Calculated properties

According to LDA+U, Ti4Co3IrBi4 (space group P-43m) has a cell volume per atom of 17.5 Å³ per atom.
At the MACE-MPA-0 (machine-learned potential) level, Ga3BAs4 (space group P3m1) shows a cell volume per atom of 21.4 Å³ per atom.
According to DFT-PBEsol, CoMn7 (space group R-3m) has a cell volume per atom of 10.8 Å³ per atom.
According to DFT (r2SCAN), Sn4Ge2S3Te3 (space group P2/m) has a cell volume per atom of 27.3 Å³ per atom.
According to PET-OMAD-S (machine-learned potential), AlGaN2 (space group P3m1) (ordered P3m1 structure with 25% unlike-atom pairs) has a cell volume per atom of 10.9 Å³ per atom.
At the DFT (r2SCAN) level, PdLa2As2 (space group P63/mmc) shows a cell volume per atom of 25.4 Å³ per atom.
According to DFT (LDA), MnAl (manganese aluminum) (space group Pm-3m) (uniaxial strain ∥ [111]: -0.75%) has a cell volume per atom of 11.8 Å³ per atom.
At the PET-MAD-S 1.6 (machine-learned potential) level, GaIn3As2Sb2 (space group Fmm2) (+0.75% equibiaxial strain in (001)) shows a cell volume per atom of 30.2 Å³ per atom.
According to DFT (r2SCAN), Sn4Cu2Ag (space group R-3m) has a cell volume per atom of 21.4 Å³ per atom.
At the DFT-PBEsol level, Ni3Ir2CoGeSi5 (space group Pmm2) shows a cell volume per atom of 12.3 Å³ per atom.
According to PET-OMAD-S (machine-learned potential), LaSi4C4 (space group P-6m2) has a cell volume per atom of 18.2 Å³ per atom.
At the hybrid DFT (HSE06) level, Mn4WTi5 (space group P4/mmm) (under 4 GPa pressure) shows a cell volume per atom of 13.3 Å³ per atom.